First-principles data

Crystal	Symmetry	Case	Functional	Remark	Formation energy [eV]
Ga5NAs4	Imm2, orthorhombic	neutral Va_As (site 2 of 2), 30-atom cell, from the pure elements	r2SCAN+SOC	doubtful: it includes the strain energy of another functional's geometry	3.1
TiRh2Al	I4/mmm	neutral Ti vacancy, 32-atom cell, from the pure elements	r2SCAN+SOC	doubtful: it includes the strain energy of another functional's geometry	3.0